Computed values

At the LAK on r2SCAN geometries level, a Ga atom (bonded to 4 O at 1.84 to 1.95 Å) in amorphous InGaZnO_x (In/Ga/Zn molar ratio 2/3/1) (sample 6, generated by quenching, no defect introduced) (remark: such values missed their lab check; a learned potential made the glass) shows a ⁷¹Ga NMR quadrupolar coupling parameter C_Q of 17.4 MHz.